According to PET-OMat-S (machine-learned potential), ordered Cd$_{0.8}$Mg$_{0.2}$Se$_{0.1}$S$_{0.1}$Te$_{0.8}$ (P1, No. 1) (under 6 GPa) has a V/N of 30.1 Å³ per atom.
At the vdW-DF-C09 level, Sc$_2$RuAu (Fm-3m, No. 225) shows a V/N of 17.2 Å³ per atom.
At the HSE level, ordered Mg$_{0.2}$Hg$_{0.4}$Zn$_{0.4}$S (C222$_1$, No. 20) shows a V/N of 22.8 Å³ per atom.
At the rev-vdW-DF2 level, CuBiO2 (Pma2) shows a V/N of 16.7 Å³ per atom.